Calculated properties

RPBE run on Ni3Si2 (Cmcm), (100) surface finished: adsorption energy of H by RPBE = -0.50 eV, adsorption energy of OH by RPBE = -0.10 eV, adsorption energy of H less that of OH by RPBE = -0.41 eV
DFT-r2SCAN run on RuGd₂O₆ (P3̄) finished: formation energy = -2.52 eV/atom
DFT-HSE06 run on AlInN₂ (P1) finished: theoretical band gap = 2.54 eV; vs lab value: Al0.5In0.5N (alloy, wurtzite, P63mc): optical gap 2.56 eV (film, sputtered on sapphire, degenerate n-type 10^20-10^21 cm-3, Burstein-Moss shifted)
DFT-r2SCAN run on Ir15O2 (P-3) finished: volume = 14.6 Å³/atom
DFT-r2SCAN run on W₃Ta (Cmcm) finished: bulk modulus = 289 GPa
DFT-r2SCAN run on B2 IrTm finished: formation energy = -1.03 eV/atom
DFT-r2SCAN run on YGe₃ (Cmcm), (130) facet finished: surface energy = 0.93 J/m2
RPBE run on InPtPdNa₂ (P2/m), (001) facet (remark: on (001), C next to Pt, O to In, Na and Pd) finished: energy of CO2's fragments side by side in RPBE = 0.24 eV